First-principles data

| crystal | space group | method | result | measured |
|---|---|---|---|---|
| Sc6RuSb2 | P-62m | DFT-r2SCAN | volume 22.3 Å³/atom | - |
| TiAg2BaO4 | No. 23 | DFT-r2SCAN | field gradient Vzz (Ti) 2.20 ×10²¹ V/m²; field gradient's asymmetry (Ti) 0.54; quadrupole coupling size (Ti) 13.1 MHz; highest NQR line (Ti) 2.73 MHz; field gradient Vzz (O) 4.14 ×10²¹ V/m²; field gradient's asymmetry (O) 0.27 | - |
| zinc aluminum selenide (ZnAl2Se4) | No. 121 | DFT-r2SCAN | shear modulus 27.3 GPa; Young's modulus 68.5 GPa; Poisson ratio 0.25; density 4.30 g/cm³; hydrostatic bulk modulus 46.1 GPa; universal anisotropy index 1.1 | ZnAl2Se4 (I-4): density = 4.37 g/cm³ (direct experimental density, not x-ray); ZnAl2Se4 (defect chalcopyrite, I-4): bulk modulus = 43.7 GPa (second-order Birch-Murnaghan fit, high-pressure X-ray diffraction) |
| GaPdNiLa | No. 160 | DFT-r2SCAN | permittivity at 633 nm (ε1) -2.8; permittivity at 633 nm (ε2) 17 | - |